Computed values

* Hg3Zn (space group I4/mmm): r²SCAN (remark: doubtful) mean Fermi velocity ⟨vF⟩ 12.56 10⁵ m/s
* tetragonal FePtNi (space group I4mm): PBE mean Fermi velocity ⟨vF⟩ 2.927 10⁵ m/s, maximum local spin moment 2.985 μB
* hexagonal GaTa (space group P6_3/mmc): r²SCAN mean Fermi velocity ⟨vF⟩ 4.116 10⁵ m/s
* ZnIn (space group Pmma), on the lattice of MgZn: BLYP (remark: doubtful) mean Fermi velocity ⟨vF⟩ 13.42 10⁵ m/s